Computed values

Crystal & System & Method & Remark & Thermochemical threshold energy at 0 K [eV] \\
\hline
gas-phase channel e⁻ + PH$_2$[N(SiMe3)2] → PH$_2$⁺ + N(SiMe3)2 + 2 e⁻ & hmds: bis(trimethylsilyl)amido & r²SCAN-D4//ωB97X-D3(BJ) & not checked against measurements & 13.21 \\
gas-phase dissociative ionization e⁻ + AsCl2(OiPr) → AsCl2 + OiPr⁺ (rearranged) + 2 e⁻ & - & r²SCAN-D4//ωB97X-D3(BJ) & not checked against measurements & 8.75 \\
gas-phase dissociative ionization e⁻ + ZrPh(OMe)3 → ZrPh(OMe)2 + OCH3⁺ (rearranged) + 2 e⁻ & - & B2GP-PLYP-D3(BJ)//ωB97X-D3(BJ) & not checked against measurements & 12.33 \\
the gas-phase dissociative ionization e⁻ + SbMe2(tBu) → SbMe2⁺ + tBu + 2 e⁻ & - & B2GP-PLYP-D3(BJ)//ωB97X-D3(BJ) & not checked against measurements & 9.63 \\
gas-phase ion-pair formation e⁻ + SbCl3(OMe2) → SbCl2(OMe2)⁺ + Cl⁻ + e⁻ & - & PBE0-D3(BJ)//ωB97X-D3(BJ) & not checked against measurements & 6.60 \\
hmds⁻ + GeH$_3$ channel of dissociative electron attachment to gaseous GeH$_3$(hmds) & hmds: bis(trimethylsilyl)amido & r²SCAN-D4//ωB97X-D3(BJ) & not checked against measurements & 1.04 \\
gas-phase dissociative electron attachment e⁻ + BF3(PMe3) → BF2(PMe3) + F⁻ & - & CCSD(T)//ωB97X-D3(BJ) & not checked against measurements & 3.64 \\
gas-phase dissociative electron attachment e⁻ + Ti(NMe2)3(O2CH) → Ti(NMe2)3 + O2CH⁻ & - & ωB97M-V//ωB97X-D3(BJ) & not checked against measurements & 1.44 \\
gas-phase ion-pair formation e⁻ + Mo(MeCp)(CO) → Mo(CO)⁺ + MeCp⁻ + e⁻ & - & CCSD(T)//ωB97X-D3(BJ) & not checked against measurements; some of this molecule's thresholds have a large triples correction; a ground state's spin is unsure & 8.95 \\
gas-phase dissociative electron attachment e⁻ + Se(NEt2)(OH) → Se(OH)⁻ + NEt2 & - & r²SCAN-D4//ωB97X-D3(BJ) & not checked against measurements & 0.36 \\
gas-phase ion-pair formation e⁻ + LaCp2(SiH3) → LaCp2⁺ + SiH3⁻ + e⁻ & - & ωB97M-V//ωB97X-D3(BJ) & not checked against measurements & 5.78 \\